tetragonal ZrTiAl2 (P4/mmm) by r²SCAN → imaginary part of the interband dielectric function at 0.5 eV 71, imaginary part of the interband dielectric function at 0.75 eV 55, imaginary part of the interband dielectric function at 1 eV 28, imaginary part of the interband dielectric function at 1.25 eV 26, imaginary part of the interband dielectric function at 1.5 eV 20, imaginary part of the interband dielectric function at 2 eV 17
tetragonal Ca2FePdN (P4/mmm) by r²SCAN → imaginary part of the interband dielectric function at 0.5 eV 13, imaginary part of the interband dielectric function at 0.75 eV 15, imaginary part of the interband dielectric function at 1 eV 19, imaginary part of the interband dielectric function at 1.25 eV 24, imaginary part of the interband dielectric function at 1.5 eV 27, imaginary part of the interband dielectric function at 2 eV 17
HfZr3Sn2C2 (P3m1) by r²SCAN → imaginary part of the interband dielectric function at 3 eV 15, imaginary part of the interband dielectric function at 5 eV 11
tetragonal Sc2MgCBi (P4/mmm) by r²SCAN → imaginary part of the interband dielectric function at 3 eV 16, imaginary part of the interband dielectric function at 5 eV 8.2
monoclinic Nb2(PO4)3 (C2/c) by r²SCAN → imaginary part of the interband dielectric function at 3 eV 0.00, imaginary part of the interband dielectric function at 5 eV 4.3
orthorhombic ScHf2Pd3 (Imma) by r²SCAN → imaginary part of the interband dielectric function at 0.5 eV 87, imaginary part of the interband dielectric function at 0.75 eV 56, imaginary part of the interband dielectric function at 1 eV 28, imaginary part of the interband dielectric function at 1.25 eV 16, imaginary part of the interband dielectric function at 1.5 eV 12, imaginary part of the interband dielectric function at 2 eV 8.3
tetragonal Sc2OsGa (P4/mmm) by r²SCAN → imaginary part of the interband dielectric function at 3 eV 17, imaginary part of the interband dielectric function at 5 eV 13
orthorhombic scandium monosilicide (Cmcm) by r²SCAN → imaginary part of the interband dielectric function at 0.5 eV 63, imaginary part of the interband dielectric function at 0.75 eV 36, imaginary part of the interband dielectric function at 1 eV 21, imaginary part of the interband dielectric function at 1.25 eV 19, imaginary part of the interband dielectric function at 1.5 eV 16, imaginary part of the interband dielectric function at 2 eV 13
tetragonal CaPt2AlGe (P4/nmm) by r²SCAN → imaginary part of the interband dielectric function at 3 eV 6.4, imaginary part of the interband dielectric function at 5 eV 6.8
monoclinic Nd2AuP2O (C2/m) by r²SCAN → imaginary part of the interband dielectric function at 3 eV 12, imaginary part of the interband dielectric function at 5 eV 9.4
Ru2InSi (P4/mmm) by r²SCAN → imaginary part of the interband dielectric function at 0.5 eV 30, imaginary part of the interband dielectric function at 0.75 eV 12, imaginary part of the interband dielectric function at 1 eV 8.7, imaginary part of the interband dielectric function at 1.25 eV 7.5, imaginary part of the interband dielectric function at 1.5 eV 9.1, imaginary part of the interband dielectric function at 2 eV 14
C14 YMg2 (P6_3/mmc) by r²SCAN → imaginary part of the interband dielectric function at 0.5 eV 117, imaginary part of the interband dielectric function at 0.75 eV 53, imaginary part of the interband dielectric function at 1 eV 32, imaginary part of the interband dielectric function at 1.25 eV 16, imaginary part of the interband dielectric function at 1.5 eV 9.4, imaginary part of the interband dielectric function at 2 eV 9.2
tetragonal LiSrPdAs2 (I-4m2) by r²SCAN → imaginary part of the interband dielectric function at 3 eV 8.8, imaginary part of the interband dielectric function at 5 eV 7.6
cubic YTaFe4 (F-43m) by r²SCAN → imaginary part of the interband dielectric function at 0.5 eV 28, imaginary part of the interband dielectric function at 0.75 eV 31, imaginary part of the interband dielectric function at 1 eV 42, imaginary part of the interband dielectric function at 1.25 eV 31, imaginary part of the interband dielectric function at 1.5 eV 40, imaginary part of the interband dielectric function at 2 eV 29
cubic Sc4PtGa12 (Im-3m) by r²SCAN → imaginary part of the interband dielectric function at 3 eV 19, imaginary part of the interband dielectric function at 5 eV 11
monoclinic ZnInGa (C2/m) by r²SCAN → imaginary part of the interband dielectric function at 0.5 eV 110, imaginary part of the interband dielectric function at 0.75 eV 123, imaginary part of the interband dielectric function at 1 eV 84, imaginary part of the interband dielectric function at 1.25 eV 70, imaginary part of the interband dielectric function at 1.5 eV 57, imaginary part of the interband dielectric function at 2 eV 30